Simulation summary

| compound | space group | system | theory | remark | result |
|---|---|---|---|---|---|
| Ba2Ge | Pnma, orthorhombic | +1% uniaxial strain along [100] | SevenNet-l3i5+D3(BJ) (machine-learned potential) | - | elastic strain energy 0.212 meV/atom; applied uniaxial stress (σ > 0 for tension) 0.176 GPa |
| Ge3Si7Sn4 | R3m, rhombohedral | +3% biaxial strain in the (10-10) plane | PET-OMAD-S (machine-learned potential) | - | elastic strain energy 15.03 meV/atom; ⟨σ∥⟩ (tension positive) 3.248 GPa |
| rutile GeO2 | - | +1% biaxial strain in the (001) plane, other dimensions held | rigid-ion Morse (force field) | - | elastic strain energy 3.480 meV/atom; ⟨σ∥⟩ (tension positive) 5.739 GPa |
| S2Zr | - | freestanding sheet, -1% biaxial strain in its plane | LDA | - | elastic strain energy 2.404 meV/atom; average in-plane stress σ2D (+ tensile, − compressive) -1.051 N/m |
| MgSe2Zn | P3m1, trigonal | +2.25% uniaxial strain along [0001] | PBEsol+D3 | - | elastic strain energy 2.513 meV/atom; applied uniaxial stress (σ > 0 for tension) 1.641 GPa |
| Ba2O6TiZr | P4/mmm, tetragonal | +1.5% biaxial strain in the (001) plane, other dimensions held | PET-OMat-S (machine-learned potential) | - | elastic strain energy 7.029 meV/atom; ⟨σ∥⟩ (tension positive) 5.117 GPa |
| Ga2B3P5 | Imm2 | -2.4% uniaxial strain along [001] | PBEsol | - | elastic strain energy 5.277 meV/atom; applied uniaxial stress (σ > 0 for tension) -4.752 GPa |
| orthorhombic MgSiN2 | Pna21 | +1% biaxial strain in the (010) plane | PET-OMAD-S (machine-learned potential) | - | elastic strain energy 1.771 meV/atom; ⟨σ∥⟩ (tension positive) 2.672 GPa |
| C4Si3Ti | P3m1, trigonal | -4.5% uniaxial strain along [11-20] | PET-OMAD-S (machine-learned potential) | - | elastic strain energy 26.31 meV/atom; applied uniaxial stress (σ > 0 for tension) -17.54 GPa |
| InLiMg6O8 | P4/mmm, tetragonal | +1.5% biaxial strain in the (110) plane | MACE-MPA-0 (machine-learned potential) | - | elastic strain energy 4.519 meV/atom; ⟨σ∥⟩ (tension positive) 4.668 GPa |
| NbO8TaTi2 | Pm, monoclinic | +2.4% biaxial strain in the (100) plane, other dimensions held | PBEsol | - | elastic strain energy 17.51 meV/atom; ⟨σ∥⟩ (tension positive) 10.45 GPa |
| Al2GaIn2Sb5 | Imm2, orthorhombic | +4.5% shear strain between [010] and [100] | PBE | - | elastic strain energy 3.549 meV/atom; shear stress τ 0.768 GPa |
| NbO6Pb2Sc | Amm2, orthorhombic | +2% biaxial strain in the (100) plane, other dimensions held | PBE | - | elastic strain energy 4.994 meV/atom; ⟨σ∥⟩ (tension positive) 2.948 GPa |
| SSe7W4 | Cm, monoclinic | -2% biaxial strain in the (001) plane | PET-OMAD-S+D3(BJ) (machine-learned potential) | - | elastic strain energy 8.077 meV/atom; ⟨σ∥⟩ (tension positive) -3.758 GPa |
| PtS2 | P-3m1, trigonal | -1% uniaxial strain along [11-20] | MACE-MPA-0+D3(BJ) (machine-learned potential) | doubtful: it relaxed to a cell whose proportions differ from the given one's by over 8% | elastic strain energy 0.728 meV/atom; applied uniaxial stress (σ > 0 for tension) -1.268 GPa |
| AlNZr2 MAX phase | - | -1% biaxial strain in the (0001) plane | PET-MAD-S 1.6 (machine-learned potential) | - | elastic strain energy 3.000 meV/atom; ⟨σ∥⟩ (tension positive) -2.958 GPa |